crystal; space group; theory; V/N [Å³/atom]
YH2S2Cl; P2_1/m, No. 11; r²SCAN; 19.0